DFT results

Compound, Space group, Functional, Remark, Formation energy from the elements [eV atom⁻¹]
tetragonal Mg₅Ti₃, I4/mmm, MS2, -, 0.24
monoclinic Sr₂CaSnSe₄, P2/m, PET-MAD-S 1.6 (machine-learned potential), -, -1.85
triclinic Al₂Sn₄O₁₁, P-1, rVV10, -, -2.09
cubic AgPtCu₄, F-43m, HSE06, doubtful: it includes the strain energy of another functional's geometry, -0.01